DFT (r2SCAN) predicts that BaAmO3 (Imma) has a volume per atom of 16.7 Å3/atom.